DFT results

Mn3Fe3SbP2 (P-6) was studied in PBEsol (remark: doubtful: the cell and its end members may not have kept one structure), where its MnFeP–MnFeSb mixing energy (P-62m endmembers as reference) equals -26.20 meV atom⁻¹.